With LAK, we obtain for La3Rh2 (space group R-3) a density of states N(E) averaged over approximately E_F ± 0.4 eV of 0.766 states/eV per atom.
Calculations on Ta2MoS8 (space group Cmmm) with vdW-DF-cx yield a density of states N(E) averaged over approximately E_F ± 0.4 eV of 0.529 states/eV per atom.